Simulation summary

Compound	Symmetry	Case	Functional	Remark	Result
Ag2ScSn	P4/mmm	-	SOGGA	-	elastic Debye temperature 269.8 K
AgCu<sub>2</sub>Pt	Ama2	-	HSE06	doubtful: it includes the strain energy of another functional's geometry	formation energy 0.0 eV/atom
LaCuO2	P63/mmc	-	r2SCAN+D3(BJ)-ATM	doubtful	hole mass (harmonic mean over directions) 2.080 m_e
In<sub>7</sub>P<sub>6</sub>Sb	R3m	+3% [1-100]/[11-20] shear strain	r²SCAN	-	mean distance to the nearest neighbour 2.572 Å; shortest distance from P to its first shell of neighbours 2.541 Å; longest distance from P to its first shell of neighbours 2.594 Å
LaGe<sub>2</sub>NbO<sub>8</sub>	I-4m2	-	mBJ	doubtful	electron effective mass 4.56 m_e
CsH2I	Pmmn	-	HSE06+D3	without LO-TO splitting	highest zone-center phonon 4342 cm-1
GaBNP	P3m1	-	PET-OMat-S (machine-learned potential)	-	volume 12 Å³/atom
EuIrGe<sub>2</sub>	R-3m	-	optB86b-vdW+U	-	volume 20 Å³/atom
MoIr<sub>2</sub>Al	P4/mmm	-	SCAN+rVV10	-	density of states within about 0.2 eV of the Fermi level 0.241 states/eV per atom; mean Fermi velocity 8.308 10⁵ m/s
Zr<sub>2</sub>TaSi<sub>2</sub>	P4/mbm	-	r²SCAN	-	volume 18 Å³/atom
TaVMoRu	F-43m	-	vdW-DF2	doubtful	mean Fermi velocity 2.620 10⁵ m/s
ScTiSnN	P-3m1	-	r2SCAN-L	-	volume 16 Å³/atom